Simulation summary

Within r²SCAN-D4//ωB97X-D3(BJ), the gas-phase dissociation InHMe → InMe + H (remark: not checked against measurements) is found to have a bond cleavage energy at 0 K of 1.51 eV. polar orthorhombic (Pca21) ZrO2 with Se on 1.56% of the anion sites (unstrained Zr32O63Se supercell) was studied in r2SCAN (remark: not checked against measurements), where its Hill-averaged bulk modulus equals 195 GPa and its VRH shear modulus equals 100 GPa. A surface Ru atom (bonded to 9 Ru, and to W of the adsorbate; level with the adsorbate-free surface's top heavy atom) beside reacted WOCl4 (split into Cl3OW (on Ru) and Cl (on Ru)) on pristine ruthenium (0001) substrate (at a coverage of 0.99/nm²) was studied in r²SCAN ΔSCF on r²SCAN+rVV10 geometries (remark: its lab check passed, but had no case like this; other products may be lower), where its binding energy E_b of the ruthenium 3d5/2 level with respect to the Fermi energy after calibration to one experimental line equals 279.70 eV, its ΔE_B(Ru 3d5/2) relative to the substrate line equals -0.30 eV, its Ru 3d5/2 BE shift from the substrate line (initial-state part only) equals -0.34 eV and its final-state component of the Ru 3d5/2 CLS (referenced to the substrate line) equals 0.04 eV. Within PBEsol on rescaled r²SCAN geometries, an added fluorine atom in amorphous Ru50Ta50 (mean of the supercells, without zero-point correction) (remark: not checked against measurements; a saddle's energy may be too low, if the glass itself settled; for H in metallic glasses such barriers are mostly above the measured ones; a learned potential made the glass) is found to have a per-atom permeation barrier relative to gaseous F2 of -0.20 eV and a diffusion activation energy E_D of 1.66 eV. the aqueous cleavage of the Si-N bond of Si(NH2)3-NHSiH3 (a cluster model of silicon nitride) by water (helped by F⁻) (3 further explicit waters, etchant at 1 mol/L, associative path) was studied in ωB97M-V/SMD//B3LYP-D4 (remark: this method missed its lab check; ωB97M-V's Si-N barriers are far below those from measured etch rates), where its Gibbs free energy barrier at 25 °C (largest rise from the reactants or any preceding minimum) equals 89.0 kJ mol⁻¹, its common logarithm of the transition-state theory (TST) rate per bond per second in 1 molar etchant at 25 °C equals -2.8 and its log_10 of the per-bond second-order Eyring rate constant (M⁻¹ s⁻¹) at 25 °C in the dilute limit equals -2.8. A silicon-site vacancy (V_Si) in NiSi (#62) was studied in PBEsol (remark: the same calculation in r2SCAN missed its lab check on diffusion in compounds), where its E_f,eff (300 °C, stoichiometric composition) equals 1.57 eV. The reaction Al(CH3)3(g) → Al(CH3)2* + CH3* (dissociative adsorption; Al(CH3)2 goes to the As atom and CH3 to the Ga atom) at two bonded surface atoms (bare Ga and bare As) on clean GaAs(110) (1.35 nm² cell) was studied in transition-state theory on ωB97M-V//r²SCAN+rVV10 (remark: r2SCAN+rVV10 missed its lab check on barriers), where its log10(rate/s⁻¹) per free site from the gas at 1 Torr, 700 °C equals 4.5, its log10 of the surface reaction rate constant in s⁻¹, starting from the adsorbed state, at 400 °C equals 11.3, its log10 of the surface reaction rate constant in s⁻¹, starting from the adsorbed state, at 550 °C equals 11.5 and its log10 of the surface reaction rate constant in s⁻¹, starting from the adsorbed state, at 700 °C equals 11.7. an Co monomer on Co(10-10) was studied in r²SCAN+rVV10 (remark: this method missed its lab check on barriers), where its hopping barrier along the easiest diffusion direction equals 0.032 eV, its E_d (hopping, second easiest direction) equals 1.018 eV and its adatom–substrate atom exchange barrier equals 0.997 eV. Within transition-state theory on HSE06-D3(BJ)//r²SCAN+rVV10, the reaction O-H* + GaCl3 → O-GaCl2* + HCl on amorphous Al2O3 with 7.2 OH/nm² (10 Pa gas pressure, 1.11 nm² cell) (remark: r2SCAN+rVV10 missed its lab check on sticking probabilities; includes a surface proton's move; one patch of a glass that a learned potential made; other bonds change too; the saddle covers only part of the step; the slab has a lower form; with estimated vibrations) is found to have an E_a(from adsorbed state, 250 °C) in the Arrhenius rate law of 1.34 eV and a lg(k/s⁻¹) for the reaction starting from the adsorbed state, 250 °C of -1.1. An O atom (neighbours In at 2.06 Å (which has 4 O), In at 2.09 Å (6 O), Zn at 2.14 Å (5 O); 3.47 Å from the defect) at an O vacancy holding one H (charge 0; as H on metal; the missing O was bonded to 1 In, 1 Ga and 1 Zn; nearest metals Zn at 1.7 Å, In at 2.1 Å, Ga at 2.5 Å, Zn at 3.2 Å and Zn at 3.5 Å) in amorphous InGaZnO4 quenched at 270 K/ps was studied in LAK on r²SCAN geometries (remark: a learned potential made the glass; this form is never the stable one in HSE06), where its s-orbital spin population in the atom's PAW sphere equals 0.008 electrons and its atomic p spin population (PAW sphere) equals 0.118 electrons. The reaction SiMe3(NHSiMe3) → SiMe3* + NHSiMe3* (SiMe3(NHSiMe3) = hexamethyldisilazane) on pristine TiN(100) (surface cell area 1.16 nm²) was studied in RPBE//r²SCAN+rVV10 (remark: not checked against measurements), where its reaction energy to the adsorbed products, relative to the separated reactants equals 1.17 eV. Within HSE06, NiMgGe (#62) (r2SCAN cell and atomic positions, with c > a > b) is found to have a Sharvin conductance per unit area through the (111) plane of 0.576 ×10¹⁵ S/m². Within RPBE//rev-vdW-DF2, the surface step RhCl(CO)2* + B* → Rh(CO)2* + BCl* on an Rh(111) slab carrying 23.8 preadsorbed B atoms per nm² (supercell area of 1.01 nm²) (remark: the layer has a lower arrangement that the search missed; the barrier may be too high, as the path starts above the reactants' lowest state; the surface itself rearranges; the layer rearranges into a lower form than its reference) is found to have a change in transition-state energy from the clean surface, with both energies relative to the gas of 0.56 eV. ZnI2 on Cu(111) was studied in rev-vdW-DF2 (remark: this method missed its lab check; an adsorbate has partly split; close to its periodic image, so may depend on the cell's size; some starts fell apart, so it may be short-lived), where its chemisorption or physisorption energy (negative if bound) equals -1.90 eV and its reaction energy of formation from solid zinc, gaseous HI and gaseous H2 equals -3.18 eV. Within r2SCAN, interstitial Cl in diamond cubic Si (Fd-3m) (in the lowest form on its migration path) (remark: this method missed its lab check) is found to have a defect relaxation volume in charge state +1 at E_F = E_VBM of 21.1 Å³ and a relaxation volume (charge state +1, electron reservoir at the CBM) of 18.3 Å³. the gas-phase ion-pair formation e⁻ + CF3CH=CHF → CF3CHCF⁺ (rearranged) + H⁻ + e⁻ (parent molecule: (E)-1,3,3,3-tetrafluoropropene) was studied in CCSD(T)//ωB97X-D3(BJ) (remark: not checked against measurements), where its 0 K thermochemical threshold energy equals 11.23 eV.